First-principles data

CuMoO<sub>4</sub>-III, substitutional magnesium impurity at the copper site, site fraction 1/4 by r2SCAN (remark: not the ground state) -> ΔE<sub>sub</sub> -4.9 eV
α-BiSeO<sub>3</sub>Cl, neutral oxygen vacancy (site 3 of 3), 24-atom host supercell, chemical potentials taken from the elemental phases by MACE-MPA-0 (machine-learned potential) -> formation energy 2.5 eV
SiN2 (space group Pa-3), Cu substituting for Si, 1 in 8 by BLYP (remark: doubtful: it includes the strain energy of another functional's geometry) -> ΔE<sub>sub</sub> 5.1 eV
monoclinic MgCd<sub>3</sub>SeTe<sub>3</sub> (space group Pm) by PBEsol -> E<sub>f</sub> -0.5 eV per atom
tetragonal Y<sub>4</sub>SiSe<sub>3</sub> (space group I4/mmm) by PBEsol -> density of states within about 0.4 eV of the Fermi energy 0.342 states/eV per atom
trigonal Ba<sub>3</sub>Ru<sub>2</sub>BiO<sub>9</sub> (space group P-3m1), neutral oxygen vacancy (next to 2 Ru), supercell size: 30 atoms by HSE06 -> density of states within about 0.4 eV of the Fermi energy 0.345 states/eV per atom
rhombohedral Cd<sub>2</sub>Zn<sub>5</sub>Te<sub>7</sub> (space group R3m), neutral zinc vacancy (site 5 of 5), supercell size: 42 atoms by r2SCAN -> mean outward relaxation of the nearest neighbours around the defect -0.101 angstrom, largest atomic shift in the host crystal 0.138 angstrom
AuGaBrI3 (space group P1), sheet, 1 layer by rev-vdW-DF2 (remark: doubtful) -> hole effective mass m<sub>h</sub>* harmonically averaged over directions 1.072 m₀